Within DFT-PBEsol, La6TeS12 [R-3, rhombohedral] is found to have a bulk modulus of 60 GPa.
Ta2W3Ti2 [R-3m] was studied in DFT-PBEsol, where its bulk modulus equals 220 GPa.
Within DFT-PBEsol, NiMoHf2 [P4/mmm, tetragonal] is found to have a bulk modulus of 165 GPa.
Within DFT-PBEsol, Al3Ir4Hf [P4/mmm, tetragonal] is found to have a bulk modulus of 240 GPa.
CuNiRhTi [Pmmm, orthorhombic] was studied in MACE-MPA-0 (machine-learned potential), where its bulk modulus equals 191 GPa.
Within DFT-PBEsol, BiScKCsSe4 [P2/m, monoclinic] is found to have a bulk modulus of 39 GPa.
CdSbAs [P3m1, trigonal] was studied in DFT-PBEsol, where its bulk modulus equals 54 GPa.
TlRb2CsCl6 [R3, rhombohedral] was studied in DFT-PBEsol, where its bulk modulus equals 15 GPa.
Within DFT-PBEsol, YLuLi2Se4 [P2/m, monoclinic] is found to have a bulk modulus of 46 GPa.
Within PET-MAD-S 1.6 (machine-learned potential), AlSc2Y3N6 [P4/mmm, tetragonal] is found to have a bulk modulus of 163 GPa.
Ba2GeI6 [R-3m, rhombohedral] was studied in PET-OMAD-S+D3(BJ) (machine-learned potential), where its bulk modulus equals 16 GPa.
Ca2RhN2 [I4/mmm] was studied in SevenNet-l3i5 (machine-learned potential), where its bulk modulus equals 77 GPa.
InAuRb2Br4 [P2/m, monoclinic] was studied in MACE-MPA-0 (machine-learned potential), where its bulk modulus equals 8 GPa.
Within MACE-MPA-0+D3(BJ) (machine-learned potential), ordered In0.8Al0.2As [I-4m2, tetragonal] is found to have a bulk modulus of 62 GPa.
VZr2Ta2N5 [P-6m2, hexagonal] was studied in PET-OMat-S (machine-learned potential), where its bulk modulus equals 278 GPa.
RhRuSrAs2 [I-4m2, tetragonal] was studied in optB88-vdW, where its bulk modulus equals 85 GPa.
Within SevenNet-l3i5 (machine-learned potential), Cu2ZnSiO4 [C2/m] is found to have a bulk modulus of 144 GPa.
ordered K0.5Li0.5TlO [Cm, monoclinic] was studied in DFT-HSE06, where its bulk modulus equals 21 GPa.
Within PET-OMAD-S (machine-learned potential), Hf2PdPt3 [P4mm] is found to have a bulk modulus of 192 GPa.
Within MACE-MPA-0 (machine-learned potential), Ba6Se3Te2S [C2/m] is found to have a bulk modulus of 36 GPa.
Within DFT-r2SCAN, Cr3ReFe2Al2 [Fmmm] is found to have a bulk modulus of 249 GPa.
Na2CdPbS2Se2 [Fmm2] was studied in DFT-PBEsol, where its bulk modulus equals 31 GPa.
Within DFT-PBEsol, NaScBi2O6 [R3] is found to have a bulk modulus of 103 GPa.
Al2Ni3Ti [P4/mmm, tetragonal] was studied in DFT-r2SCAN, where its bulk modulus equals 174 GPa.
ordered Cd0.5Hg0.5Se0.25Te0.75 [Pmm2, orthorhombic] was studied in DFT-PBEsol, where its bulk modulus equals 44 GPa.
Ba2CN2BrI [Cm] was studied in DFT-PBEsol, where its bulk modulus equals 24 GPa.
V4C2As3P [Pm] was studied in r²SCAN+D3(BJ), where its bulk modulus equals 72 GPa.
Within DFT-PBEsol, CrMgO4 [P2_1/c, monoclinic] is found to have a bulk modulus of 9 GPa.
Ni2Nb [P6/mmm, hexagonal] was studied in DFT-HSE06, where its bulk modulus equals 210 GPa.
Within DFT-PBEsol, Nb6SnIr [Pm-3] is found to have a bulk modulus of 205 GPa.
Within PET-OMat-S (machine-learned potential), La2CuGeAl6 [P4mm, tetragonal] is found to have a bulk modulus of 74 GPa.
Within SevenNet-0 (machine-learned potential), WPd2 [Immm] is found to have a bulk modulus of 242 GPa.